Task: estimate the RPBE//rev-vdW-DF2 result for NH$_{2}$ adsorbed on NH-precovered Ru(0001) with 5.9 NH per nm² (surface cell area 1.02 nm²) (remark: the same calculation in rev-vdW-DF2 missed its lab check on clean surfaces; the layer rearranges into a lower form than its reference).
Answer: formation energy relative to NH$_{3}$(g) and H$_{2}$(g) 0.03 eV and change in E$_{ads}$ with respect to the pristine surface (positive = less strongly bound) 0.21 eV